amorphous InGaZnO4 (cooled at 270 K/ps), In atom (bonded to 6 O; 2.59 Å from the defect) at interstitial H (charge -1; as a hydroxyl; nearest metals Ga at 2.4 Å, In at 2.6 Å, In at 2.6 Å, Zn at 3.0 Å and Ga at 3.2 Å) | r²SCAN (remark: not checked against measurements; a learned potential made the glass; it may ionize in a larger cell; metals trap two of the electrons, and in HSE06 such forms are almost never as stable as charge +1; includes a lasting rearrangement of the glass; without the cell's charged background, about 0.2 eV higher per unit of positive charge; with the core hole its sign may differ) | In 1s binding energy shift in the initial-state approximation, relative to the In mean in the pristine film -0.01 eV | ΔEB(In 1s, initial state) with respect to the same site in the defect-free cell 0.16 eV